Calculated properties

Co₃NiMn₄ (space group Im-3m) / PBEsol (remark: doubtful) / energy of mixing from NiMn and CoMn in the Pm-3m structure: 11.64 meV/atom
CoNi₃Mn₄ (space group Im-3m) / RPA@PBEsol (remark: doubtful: it includes the strain energy of another functional's geometry) / energy of mixing from NiMn and CoMn in the Pm-3m structure: -19.86 meV/atom
CoNiMn₂ (space group P4/mmm) / revTPSS (remark: doubtful: it includes the strain energy of another functional's geometry) / energy of mixing from NiMn and CoMn in the Pm-3m structure: -10.23 meV/atom